Formula; Method; Remark; Segregation energy from the same defect in bulk TaN (negative if bound) [eV]
diffusion of the N self-interstitial along the Σ7 (21-30) twin boundary in WC-type TaN; RPBE; not checked against measurements; -5.08